HSE06 hybrid DFT gives a Pb atom occupying a Mg lattice site (Pb(Mg)) in MgLaPd₄In₂ (#166) (site fraction 1/4) a density of states within about 0.4 eV of the Fermi level of 0.410 states/eV per atom.
DFT-LDA predicts that a Mo atom occupying a Fe lattice site (Mo(Fe)) in FeCuGe₄ (#69) (site fraction 1/4) (remark: doubtful: it includes the strain energy of another functional's geometry) has a substitution energy of 1.1 eV.
HSE06 hybrid DFT predicts that ordered In₀.₂Al₀.₈N (#87) has a volume of 9 Å³ per atom.
mBEEF predicts that Pb8Sn4S9BrSe2 (Cm) (close pair) has a calculated widest gap near the Fermi level of 0.260 eV and a calculated gap between filled and empty levels of 0.000 eV.
r2SCAN meta-GGA gives a neutral missing F atom (v(F)) (1-fold site) in BaAg₂TiF₈ (#10) (36-atom host supercell) a net spin moment of the cell of 1 μB and a largest spin moment on one atom of 0.444 μB.
PBEsol+SOC gives a neutral missing Sn atom (v(Sn)) in U₂Ir₂Sn (#127) (30-atom host supercell) (remark: doubtful) a density of states within about 0.4 eV of the Fermi level of 1.953 states/eV per atom, a net spin moment of the cell of 6.475 μB, a largest spin moment on one atom of 0.557 μB and a largest orbital moment on one atom, in size of 0.946 μB.
DFT (PBEsol) gives the (111) surface of Y6Al2N (Fm-3m) (21.9 Å film) a density of states within about 0.2 eV of the Fermi level of 0.850 states/eV per atom.
HSE06+D3(BJ) predicts that a neutral S antisite on the Se site (S(Se)) (site 1 of 2) in ordered MoS₁.₅Se₀.₅ (#160) (36-atom simulation cell, with respect to the elemental phases) (remark: doubtful: it includes the strain energy of another functional's geometry) has a formation energy of -0.4 eV.